compound  symmetry  system  functional  remark  result
Sc4As3Se  Cmmm  -  PBEsol  -  intrinsic resistivity at 300 K 16.2 uOhm cm
SnGe₃C₂  P3m1  pressure: 7.5 GPa  HSE06  -  calculated band gap 0.00 eV
Cd₃Hg₂Se₅  I4̄m2  under uniaxial strain of +2% in the [100] direction, other dimensions fixed  PBEsol  without LO-TO splitting  highest-frequency Γ mode without LO–TO splitting 182 1/cm
Pt₄S₃Se₂Te₃  P3m1  -  r2SCAN+rVV10  -  V/N 22.0 Å³ per atom